Computed values

## Zn2BeCrN4 (I-4), compare: mixture
RPBE results
RPBE equilibrium volume: 10.61 Å^3/atom
ΔE$_{f}$ (RPBE): -0.183 eV atom⁻¹

## CsI$_{4}$ (I4/mmm)
r²SCAN+rVV10 results
volumetric mass density: 4.14 g/cm3
energy relative to competing phases: 119 meV per atom
atomisation energy per atom: 1.97 eV atom⁻¹

## Rb$_{2}$Pt$_{3}$O$_{8}$ (Pmma)
r²SCAN+rVV10 results
remark: the magnetic order is undecided
highest magnetic moment on any atom: 0.22 μ_B
μ_0M_s: 0.00 T
magnetic energy difference ΔE = E$_{other}$ − E$_{FM}$ (lowest-energy other order): -1 meV per magnetic atom

## TcMn$_{6}$Ir$_{6}$ (I4/mmm)
r2SCAN results
magnetic moment: 0.0 Bohr magnetons per atom